DFT results

| Compound | Space group | Functional | E_form [eV atom⁻¹] |
|---|---|---|---|
| C2TaZr2 | C2/c | r2SCAN | -0.86 |